{"formula": "Hf3TiRh4Bi4", "sg": "P-43m", "xc": "DFT (PBEsol)", "remark": "doubtful", "low-frequency dielectric constant": 27.9}
{"formula": "orthorhombic KCuSe", "sg": "Cmcm, no. 63", "xc": "r²SCAN+D3(BJ)-ATM", "low-frequency dielectric constant": 5.7}
{"formula": "orthorhombic CsAuCdSe2", "sg": "Cmme, no. 67", "case": "(001) biaxial strain, ε = +0.75%", "xc": "r2SCAN meta-GGA", "low-frequency dielectric constant": 10.5}
{"formula": "tetragonal Rb2CaCl2I2", "sg": "I4/mmm, no. 139", "case": "under 6 GPa", "xc": "r²SCAN+D4", "low-frequency dielectric constant": 5.4}
{"formula": "NaLiSe", "sg": "P4/nmm", "xc": "DFT (PBEsol)", "low-frequency dielectric constant": 10.1}
{"formula": "tetragonal Li2MgGeTe4", "sg": "I-4, no. 82", "case": "(001) biaxial strain, ε = -1%", "xc": "DFT (PBEsol)", "low-frequency dielectric constant": 9.3}
{"formula": "tetragonal NaLiAg2HfS4", "sg": "P-42m, no. 111", "case": "(001) in-plane biaxial strain of +2%, no out-of-plane cell relaxation", "xc": "r2SCAN meta-GGA", "low-frequency dielectric constant": 6.8}
{"formula": "monoclinic Cu2Al2SeSTe2", "sg": "C2, no. 5", "xc": "r2SCAN meta-GGA", "remark": "doubtful", "low-frequency dielectric constant": 9.6}